Calculated properties

## CaLaTi2O6 (calcium lanthanum titanium oxide) (space group No. 7)
r2SCAN+U results
NN Ti–O separation: 1.95 Å
NN Ca–O separation: 2.37 Å
NN La–O separation: 2.40 Å

## (C10H6)(C8H4N2) (space group No. 2)
r2SCAN+rVV10 results
NN C–H separation: 1.07 Å
NN C–N separation: 1.16 Å
shortest C–C bond length: 1.21 Å

## SrPt2Al2 (space group I4/mmm)
r2SCAN results
NN Pt–Al separation: 2.52 Å
NN Sr–Pt separation: 3.28 Å

## YAg(SeO4)2 (space group R-3)
r2SCAN results
NN Se–O separation: 1.61 Å
NN Y–O separation: 2.27 Å
NN Ag–O separation: 2.92 Å

## NaAg2ZnF6 (sodium silver zinc fluoride) (space group No. 14)
r2SCAN results
NN Zn–F separation: 1.99 Å
NN Na–F separation: 2.21 Å
NN Ag–F separation: 2.23 Å

## Zr6GeAs3P2 (space group No. 12)
r2SCAN results
NN Zr–P separation: 2.60 Å
NN Zr–Ge separation: 2.70 Å
NN Zr–As separation: 2.71 Å

## TiCu5Au6 (space group Immm)
r2SCAN results
NN Cu–Au separation: 2.64 Å
NN Ti–Au separation: 2.72 Å

## LaAgSbF (space group No. 129)
r2SCAN results
NN La–F separation: 2.63 Å
NN Ag–Sb separation: 2.86 Å

## Ce5Sm3N8 (cerium samarium nitride) (space group No. 166)
r2SCAN results
NN Ce–N separation: 2.51 Å
NN Sm–N separation: 2.55 Å

## Sc6C2AsSe3 (space group No. 12)
r2SCAN results
NN Sc–C separation: 2.30 Å
NN Sc–As separation: 2.62 Å
NN Sc–Se separation: 2.65 Å

## ordered Ba0.5Sr0.5Au5 (space group No. 47)
r2SCAN results
shortest Au–Au bond length: 2.80 Å
NN Sr–Au separation: 3.25 Å
NN Ba–Au separation: 3.34 Å

## intermetallic Fe3Rh2Pd (space group No. 123)
r2SCAN results
NN Fe–Rh separation: 2.58 Å
NN Fe–Pd separation: 2.68 Å

## intermetallic Ti2MnCo9 (space group No. 160)
r2SCAN results
shortest Co–Co bond length: 2.42 Å
NN Ti–Co separation: 2.46 Å
NN Mn–Co separation: 2.49 Å

## RaMgPH (space group P3m1)
r2SCAN results
NN Mg–H separation: 1.90 Å
NN Mg–P separation: 2.61 Å
NN Ra–H separation: 2.65 Å

## intermetallic NbRe (space group No. 221)
r2SCAN results
NN Nb–Re separation: 2.76 Å

## KRuO3 (potassium ruthenium oxide) (space group No. 148)
r2SCAN results
NN Ru–O separation: 1.95 Å
NN K–O separation: 2.55 Å

## intermetallic RhZn2Al (space group No. 119)
r2SCAN results
NN Rh–Zn separation: 2.64 Å
NN Zn–Al separation: 2.64 Å

## intermetallic Cr2FeIr6 (space group No. 69)
r2SCAN results
NN Cr–Ir separation: 2.63 Å
NN Fe–Ir separation: 2.64 Å

## Sr3LaCu4O8 (space group Pmc21)
r2SCAN results
NN Cu–O separation: 1.78 Å
NN La–O separation: 2.52 Å
NN Sr–O separation: 2.57 Å

## Sc4GeCAs (space group No. 107)
r2SCAN results
NN Sc–C separation: 2.17 Å
NN Sc–As separation: 2.75 Å
NN Sc–Ge separation: 2.76 Å

## Ag2Ga2Al3 (space group P-1)
r2SCAN results
NN Ag–Al separation: 2.81 Å
NN Ga–Al separation: 2.83 Å

## YMo2Si2C (space group No. 123)
r2SCAN results
NN Mo–C separation: 2.10 Å
shortest Si–Si bond length: 2.34 Å
NN Y–C separation: 2.65 Å

## LaIrPdP2 (lanthanum iridium palladium phosphide) (space group No. 129)
r2SCAN results
NN Ir–P separation: 2.37 Å
NN Pd–P separation: 2.55 Å
NN La–P separation: 3.18 Å

## MnCoP2 (manganese cobalt phosphide) (space group No. 31)
r2SCAN results
NN Mn–P separation: 2.21 Å
NN Co–P separation: 2.23 Å